Calculated properties

crystal  system  method  remark  result
the reaction MoO2Br2* → MoO2Br* + Br* on Si-terminated Mo3Si(110) precovered with 7.4 CH3 per nm²  1.35 nm² cell  rev-vdW-DF2  this method missed its lab check on clean surfaces' barriers; the layer has a lower arrangement that the search missed; the surface itself rearranges; the layer rearranges into a higher form than its reference, and a lower one may exist  transition-state energy relative to the gas-phase reactant 0.22 eV; change in transition-state energy from the clean surface, with both energies relative to the gas 3.10 eV
reaction Rh(EtCp)(cod)* → Rh(cyclo[CCH2CH2CHCHCH2CH2CH])(EtCp)* + H* on Rh(211) precovered with 1.1 (EtCp) per nm²  1.78 nm² cell, cod: 1,5-cyclooctadiene  optB88-vdW//rev-vdW-DF2  the same calculation in rev-vdW-DF2 missed its lab check on clean surfaces' barriers; DFT didn't follow the whole path  transition-state energy relative to the gas-phase reactant -2.19 eV